Calculated properties

formula; space group; system; functional; remark; result
clean Si(111)-2×2 with adatoms; -; band of the antisymmetric deformation of SiH3 bonded to Si (4 modes per cell) at the reacting site after the step Si2H6(g) → SiH3* + SiH3* (at an adatom and the nearest rest atom (bare Si and bare Si)), cell area 1.5 nm²; r2SCAN+rVV10; the product may have lower forms; "ν̃_harm of the band's lowest-wavenumber component 928 cm-1; highest harmonic frequency in the band 936 cm-1"
adsorbed SO2 on an unsupported MoS2 monolayer; -; associative (non-dissociative) adsorption at 0.72 nm⁻²; HSE06-D3//r2SCAN+rVV10; not checked against measurements; electronic adsorption energy ΔE_ads, exothermic negative -0.33 eV
GaN; -; P_{Ga}, charge +2, C3v symmetry, atom: the defect's P, with 4 N as neighbours; r²SCAN; -; "highest local vibrational mode (LVM) frequency with only this atom allowed to move 571 cm-1; Einstein wavenumber along the intermediate principal axis (all other atoms fixed) 568 cm-1; Einstein wavenumber along the softest principal axis (all other atoms fixed) 560 cm-1"
gaseous BMe2(OEt); -; name: ethoxydimethylborane; ωB97X-D3(BJ); -; E_ZPE 4.071 eV
clean Ir(111) surface; -; "Mo atom (in MoO2; bonded to 2 O, and to 2 Ir of the surface) of the adsorbed product of the step MoO2Cl* → MoO2* + Cl* (earlier: MoO2Cl2 dissociates at its bond to Cl), 0.98 nm⁻² coverage"; RPBE ΔSCF on r2SCAN+rVV10 geometries; "its lab check passed, but had no case like this; its calibration, in a metal, may not carry over; the product may have lower forms; less sure for a transition metal in a compound"; binding energy of the Mo 3d5/2 photoemission line (zero at the Fermi level, calibrated using one measured line) 228.85 eV
wz-AlN:Sr,Ge with 12.5% Sr and 12.5% Ge as percentages of all cation sites; -; cell and ions relaxed to zero stress, single Al36Sr6Ge6N48 SQS cell; r2SCAN+rVV10; -; longitudinal sound velocity v33^D 9.11 km/s
NH2O⁻-induced splitting of SiH2(GeH3)-GeH3 (SiGe model cluster) at its Si–Ge bond under aqueous conditions; -; 3 additional explicit H₂O, etchant at 1 mol L⁻¹, associative reaction path; PBE0-D3(BJ)/SMD//B3LYP-D4; this method missed its lab check; "Gibbs energy change ΔG for forming the prereaction complex from the separated reactants at 25 °C 26.9 kJ/mol; free-energy difference at 25 °C (first intermediate, an adduct, minus separated reactants) 8.0 kJ/mol; ΔG‡(TS2) with respect to the separated reactants for Si–Ge bond scission at 25 °C 62.1 kJ/mol; ΔG(IM2) relative to isolated reactants (bond cleaved, new group on central atom, T = 25 °C) 24.6 kJ/mol; Gibbs energy at 25 °C of the third activated complex (formation of the Si–O bond and transfer of hydrogen) taking the separated reactants as zero 45.3 kJ/mol; ΔG of the product complex vs. separated reactants (25 °C) -33.0 kJ/mol"
AlCl3 adsorbed on bare Ge(100), with buckled dimers (p(2×2)); -; coverage 0.78 per nm², intact; r2SCAN+rVV10; "this method missed its lab check; counts from the monomer, though the vapour can be largely dimers"; electronic adsorption energy ΔE_ads, exothermic negative -1.78 eV
monoclinic ZrO2; -; Si_{O}, 4e Wyckoff site, 3 Zr + 1 O neighbours, mean distance 2.21 Å, chemical potentials set to the elemental phases; rev-vdW-DF2 with HSE06 band edges; "an unsure finite-size correction; not checked against measurements"; "E_form (EF at midgap) 5.25 eV; equilibrium charge state for a mid-gap Fermi level 4 e"
cyclo[C(CCH)CHCH(O)CHCHCH]* → cyclo[C(CC)CHCH(O)CHCHCH]* + H* on Mo(111); -; -; harmonic transition-state theory on rev-vdW-DF2; this method missed its lab check on barriers; "decadic logarithm of the forward rate coefficient in s⁻¹ at 200 °C 10.6; decadic logarithm of the forward rate coefficient in s⁻¹ at 300 °C 11.1; decadic logarithm of the forward rate coefficient in s⁻¹ at 400 °C 11.5; base-10 logarithm of the per-site reverse rate constant in s⁻¹ at 300 °C and unit coverages 5.1"
amorphous 10:1:1 indium-gallium-zinc oxide; -; "Ga atom (with a share of the trapped electrons; neighbours O at 1.84, 1.89 and 1.92 Å; nearest metal In at 2.57 Å; 2.71 Å from the defect) at interstitial H (charge -1; as a hydroxyl; nearest metals In at 2.6 Å, Ga at 2.7 Å, In at 2.7 Å, In at 3.1 Å and Zn at 3.2 Å)"; LAK ΔSCF on r2SCAN geometries; "not checked against measurements; a learned potential made the glass; metals trap two of the electrons, and in HSE06 such forms are almost never as stable as charge +1; includes a lasting rearrangement of the glass; without the cell's charged background, about 0.2 eV higher per unit of positive charge"; ΔBE(Ga 2p) relative to the Ga mean in the defect-free film -0.32 eV
C DB (C3≡C•, central C on a top-layer Si site) near the SiO2/4H-SiC interface (polar faces, model 4); -; 0.9 Å into the 4H-SiC from interface 1, the Si face, (0001), of 4H-SiC against SiO2, total charge 0, reaction: C-H + H′2 → C-H′ + HH′; r2SCAN+rVV10; "one path at one site in one model; the same calculation in HSE06 missed its lab check"; "E(initial) w.r.t. isolated passivated site (q = 0) + gas-phase H2 0.03 eV; saddle-point energy measured from the neutral passivated site and a gas-phase H2 molecule at infinite separation 4.19 eV; FS energy vs. lone neutral passivated center and H2(g) 0.03 eV"
gas-phase reaction In(allyl)Me2 → InMe2 + allyl; -; -; ωB97M-V//PBE0-D3(BJ); not checked against measurements; "BDE at 298 K 205.3 kJ/mol; reaction free energy at 298 K and 1 bar 158 kJ/mol; reaction free energy at 500 K and 1 bar 123 kJ/mol; reaction free energy at 700 K and 1 bar 89 kJ/mol"
bare Au(111) surface; -; ordered monolayer of the thiol C4H10S (R-SH → RS* + ½ H2, R = butyl), coverage 5.49 molecules nm⁻², 2 per surface cell; r2SCAN+rVV10 on rev-vdW-DF2 geometries; "not checked against measurements; without the herringbone reconstruction"; surface work function prior to functionalisation 5.28 eV
the reaction Mo(CH3NCH2)* → Mo* + CH3NCH2* on Mo/N-terminated β-Mo2N(001); -; -; harmonic transition-state theory on rev-vdW-DF2; "this method missed its lab check on barriers; the barrier may be too low, as DFT didn't follow the whole path"; "decadic logarithm of the forward rate coefficient in s⁻¹ at 200 °C 6.4; decadic logarithm of the forward rate coefficient in s⁻¹ at 300 °C 7.7; decadic logarithm of the forward rate coefficient in s⁻¹ at 400 °C 8.6; base-10 logarithm of the per-site reverse rate constant in s⁻¹ at 300 °C and unit coverages 6.8"
CsCl-type CaHg; Pm-3m; -; RPBE + Boltzmann transport with electron-phonon scattering; the same calculation in r2SCAN missed its lab check on Hall coefficients for a constant mean free path; "ordinary Hall coefficient for ωcτ ≪ 1 at 295 K (RH < 0 for electrons) 0.207 ×10⁻¹⁰ m³/C; Hall mobility limited by electron-phonon scattering at T = 295 K 1.7 cm²/Vs"